First-principles data

freestanding (110)-oriented monoclinic Hf0.5Zr0.5O2 (P21/c) thin film with a thickness of 8 cation layers, alternating Hf/Zr layers, coverage of 3 HCl per 38 Å² surface cell on each side
functional: r2SCAN+rVV10
remark: not checked against measurements; sensitive to the arrangement of H
average cation Bader charge in cation layer 7 (counted from the surface with the higher vacuum level): 2.65 e
average cation Bader charge in cation layer 8 (counted from the surface with the higher vacuum level): 2.62 e

10-cation-layer rutile (P42/mnm) SnO2(001) slab in vacuum, HF uptake: 1 per 23 Å² per face
functional: r2SCAN+rVV10
remark: not checked against measurements; sensitive to the arrangement of H
average cation Bader charge in cation layer 7 (counted from the surface with the higher vacuum level): 2.60 e
average cation Bader charge in cation layer 8 (counted from the surface with the higher vacuum level): 2.60 e
average cation Bader charge in cation layer 9 (counted from the surface with the higher vacuum level): 2.60 e
average cation Bader charge in cation layer 10 (counted from the surface with the higher vacuum level): 2.56 e

freestanding (011)-oriented ZrO2 thin film 8 cation layers thick, cut from the ferroelectric orthorhombic Pca2_1 phase, polar c axis, -1.5% in-plane biaxial strain, unpassivated
functional: r2SCAN+rVV10
remark: not checked against measurements; it may have no barrier to the lower form; only metastable
⟨q_Bader⟩ of cations in cation layer 7 (numbered from the surface that P points to): 2.66 e
⟨q_Bader⟩ of cations in cation layer 8 (numbered from the surface that P points to): 2.62 e